We ran DFT-PBEsol on trigonal Cl6CsInZn [P312, no. 149] and found that its elastic constant C44 is 6.47 GPa, its Poisson's ratio (Hill average) is 0.325, its longitudinal speed of sound in a polycrystal is 3.014 km/s, its transverse speed of sound in a polycrystal is 1.534 km/s and its elastic Debye temperature is 162.8 K.
We ran PET-OMAD-S (machine-learned potential) on orthorhombic Mo2Ru5W [Fmm2, no. 42] and found that its volume is 14.1 Å³ per atom.